formula, system, theory, remark, result
the aqueous cleavage of the Si-N bond of SiF3-N(CH3)SiH3 (a cluster model of SiCN) by F⁻, "3 further explicit waters, etchant at 1 mol/L, associative path", ωB97M-V/SMD//B3LYP-D4, this method missed its lab check, electronic energy of the reactant complex relative to the separated reactants -25.9 kJ/mol; electronic energy of the first intermediate relative to the separated reactants (adduct) -97.0 kJ/mol; electronic energy of the second transition state relative to the separated reactants (Si-O forms) -69.6 kJ/mol; electronic energy of the second intermediate relative to the separated reactants (adduct) -79.8 kJ/mol; electronic energy of the third transition state relative to the separated reactants (2 H transfers) -61.4 kJ/mol; electronic energy of the third intermediate relative to the separated reactants (adduct) -148.7 kJ/mol
"aqueous AlCl₂(H₂O)-AsH₂ + HF reaction (Al–As cleavage, AlAs cluster model)", "microsolvated by 3 additional H2O, c(etchant) = 1 mol/L, direct path without an adduct", ωB97M-V/SMD//B3LYP-D4, this method missed its lab check; includes the metal's uptake of water; the metal may hold too few waters, "electronic energy of the reactant complex relative to the separated reactants -53.3 kJ/mol; electronic energy of the first transition state relative to the separated reactants (H transfer) -39.8 kJ/mol; electronic energy of the intermediate relative to the separated reactants (with the bond whole and no new group other than water on the metal) -122.9 kJ/mol; electronic energy of the second transition state relative to the separated reactants (Al-F forms, Al-As breaks and 2 H transfers) -44.2 kJ/mol; electronic energy of the product complex relative to the separated reactants -153.8 kJ/mol"
aqueous-phase oxidation of SiH(GeH₃)₂-GeH₃ (a model cluster for SiGe) with H₂SO₅ at the Si-Ge bond, "3 additional explicit water molecules, 1 M preassociated etchant, single-step oxidation", ωB97M-V/SMD//B3LYP-D4, this method missed its lab check, "electronic energy of the reactant complex relative to the separated reactants -25.8 kJ/mol; electronic energy of the transition state relative to the separated reactants (Si-O forms, Ge-O forms, Si-Ge breaks, O-O breaks and 2 H transfers) 93.2 kJ/mol; electronic energy of the product complex relative to the separated reactants -458.8 kJ/mol"
aqueous-phase scission of the germanium–silicon bond in Ge(SiH₃)₂(OH)-SiH₃ (a molecular model for SiGe) by the NH₂O⁻ ion, "explicit solvation by 3 further H2O, 1 mol dm⁻³ etchant, by an associative mechanism", ωB97M-V/SMD//B3LYP-D4, this method missed its lab check, electronic energy of the reactant complex relative to the separated reactants -58.7 kJ/mol; electronic energy of the first transition state relative to the separated reactants (Ge-O forms and H transfer) -35.8 kJ/mol; electronic energy of the first intermediate relative to the separated reactants (adduct) -52.6 kJ/mol; electronic energy of the second intermediate relative to the separated reactants (with the bond broken and a new group on the center) 10.9 kJ/mol; electronic energy of the third transition state relative to the separated reactants (H transfer) 37.4 kJ/mol; electronic energy of the product complex relative to the separated reactants -57.3 kJ/mol
Si–N bond cleavage in the silicon oxynitride cluster model Si(OSiH₃)₂(OH)-NHSiH₃ by HF in aqueous solution, "explicit solvation by 3 further H2O, 1 mol dm⁻³ etchant, by an associative mechanism", ωB97M-V/SMD//B3LYP-D4, this method missed its lab check, electronic energy of the reactant complex relative to the separated reactants -33.2 kJ/mol
Si–C bond scission by water in the low-k SiOCH cluster model Si(OH)₃–CH₃ under aqueous conditions, "1 additional explicit water molecule(s), neat water, direct mechanism without adduct", ωB97M-V/SMD//B3LYP-D4, this method missed its lab check, "electronic energy of the reactant complex relative to the separated reactants -32.0 kJ/mol; electronic energy of the transition state relative to the separated reactants (Si-O forms, Si-C breaks and H transfer) 169.7 kJ/mol; electronic energy of the product complex relative to the separated reactants -107.6 kJ/mol"
the aqueous cleavage of the Si-H bond of Si(SiH3)(OH)2-H (a cluster model of silicon) by HF2⁻ with NH4⁺, "3 further explicit waters, etchant at 1 mol/L, its parts already together, associative path", ωB97M-V/SMD//B3LYP-D4, this method missed its lab check, electronic energy of the reactant complex relative to the separated reactants -47.0 kJ/mol; electronic energy of the first transition state relative to the separated reactants (Si-F forms) -8.4 kJ/mol; electronic energy of the intermediate relative to the separated reactants (adduct) -34.6 kJ/mol; electronic energy of the second transition state relative to the separated reactants (Si-H breaks and 2 H transfers) 3.9 kJ/mol; electronic energy of the product complex relative to the separated reactants -123.4 kJ/mol
"Si-C oxidation in Si(OH)₂F-CH₂SiH₃ (SiC or SiCO cluster model) by H₂O₂, aqueous", multistep oxidation in 1 M etchant with 3 extra explicit solvent waters, ωB97M-V/SMD//B3LYP-D4, this method missed its lab check, electronic energy of the reactant complex relative to the separated reactants -42.6 kJ/mol; electronic energy of the first transition state relative to the separated reactants (Si-O forms and H transfer) 2.7 kJ/mol; electronic energy of the intermediate relative to the separated reactants (adduct) -2.9 kJ/mol; electronic energy of the product complex relative to the separated reactants -355.3 kJ/mol
acidic hydrolysis of Si(OH)₂F-OH at the Si-O bond by H₃O⁺ in aqueous solution, "explicit solvation by 3 further H2O, 1 mol dm⁻³ etchant, by an associative mechanism", ωB97M-V/SMD//B3LYP-D4, "this method missed its lab check; probably too high, as the hydronium must stay beside the bond", electronic energy of the reactant complex relative to the separated reactants -42.8 kJ/mol; electronic energy of the first transition state relative to the separated reactants (Si-O forms) -17.3 kJ/mol; electronic energy of the first intermediate relative to the separated reactants (adduct) -24.5 kJ/mol; electronic energy of the second transition state relative to the separated reactants (H transfer) -8.5 kJ/mol; electronic energy of the second intermediate relative to the separated reactants (adduct) -12.7 kJ/mol; electronic energy of the third transition state relative to the separated reactants (H transfer) -9.2 kJ/mol
acid hydrolysis of the Ga–O bond in the Ga₂O₃ cluster model Ga(OH)F(H₂O)-OGa(OH)₂(H₂O) by aqueous H₃O⁺, "extra explicit H2O: 3, etchant: 1 mol/L, reaction type: hydrolysis", ωB97M-V/SMD//B3LYP-D4, "this method missed its lab check; includes the metal's uptake of water; the metal may hold too few waters; forms with a further bridge, which can be much lower, were left out", electronic energy of the reactant complex relative to the separated reactants -128.2 kJ/mol; electronic energy of the transition state relative to the separated reactants (Ga-O breaks) -76.7 kJ/mol; electronic energy of the product complex relative to the separated reactants -105.8 kJ/mol
"aqueous oxidation of the Ge-Si bond of Ge(OH)-Si at a corner of a ten-atom cage cut from silicon and capped with H, as on a (111) face, with Si elsewhere (a cluster model of SiGe) by H2O2", multistep oxidation in 1 M etchant with 3 extra explicit solvent waters, ωB97M-V/SMD//B3LYP-D4, this method missed its lab check, "electronic energy of the reactant complex relative to the separated reactants -36.8 kJ/mol; electronic energy of the first transition state relative to the separated reactants (Si-O forms and 3 H transfers) 24.9 kJ/mol; electronic energy of the first intermediate relative to the separated reactants (with the bond whole) 5.1 kJ/mol; electronic energy of the second transition state relative to the separated reactants (Ge-Si breaks) 19.4 kJ/mol; electronic energy of the second intermediate relative to the separated reactants (with the bond broken and nothing in its place) -0.2 kJ/mol; electronic energy of the third transition state relative to the separated reactants (Ge-O forms, O-O breaks and 2 H transfers) 31.7 kJ/mol"
the aqueous cleavage of the Ti-N bond of TiF3-NHTi(OH)3 (a cluster model of the oxidised surface of a nitride of Ti) by acid hydrolysis with H3O⁺, "3 further explicit waters, etchant at 1 mol/L, hydrolysis", ωB97M-V/SMD//B3LYP-D4, "this method missed its lab check; includes the metal's uptake of water; the metal may hold too few waters; forms with a further bridge, which can be much lower, were left out", electronic energy of the reactant complex relative to the separated reactants -178.9 kJ/mol; electronic energy of the transition state relative to the separated reactants (Ti-N breaks and H transfer) -124.8 kJ/mol; electronic energy of the product complex relative to the separated reactants -228.1 kJ/mol